Simulation summary

Task: estimate the HSE06-D3(BJ)//r2SCAN+rVV10 result for the reaction O-Sb(OEt)2* + H2S → O-Sb(OEt)(SH)* + EtOH (co-reactant's ligand exchange; following O-H* + Sb(OEt)3 → O-Sb(OEt)2* + EtOH; the grafted Sb is bonded to one O of the surface) on α-cristobalite SiO2(101) with 4.9 single silanols per nm² (1.63 nm² cell) (remark: not checked against measurements).
Answer: adsorption energy before reaction (negative if bound) -0.47 eV, reaction energy (from the separated reactants to the separated products) -0.07 eV, reaction energy (from the separated reactants to the adsorbed products, before desorption) -0.11 eV and desorption energy of the gaseous product 0.05 eV

Q: What does B3LYP-D4/C-PCM give for the second intermediate in the aqueous cleavage of the Si-Si bond of SiF3-SiH2F (a cluster model of silicon) by F⁻ (3 further explicit waters, etchant at 1 mol/L, associative path; at this point: adduct)?
A: The Si-Si distance (bond to the leaving group) is 2.375 Å, the Si-O distance (new bond) is 2.006 Å and the angle between the new bond and the bond to the leaving group is 90 degrees.

Task: estimate the ωB97M-V//r2SCAN+rVV10 result for the ligand transfer F* + GaCl3 → Cl* + GaFCl2, which hands Cl to a top Zn atom (originally bonded to 5 F) on ZnF$_{2}$ (110) (1.65 nm² surface cell) (remark: r2SCAN+rVV10 missed its lab check on barriers; no saddle was found).
Answer: activation barrier (from the adsorbed state) 2.11 eV

Task: estimate the optB86b-vdW on r2SCAN geometries result for interstitial Ta in ZrC (space group Fm-3m, cubic) (remark: not checked against measurements).
Answer: solution energy (against bulk Ta) 8.54 eV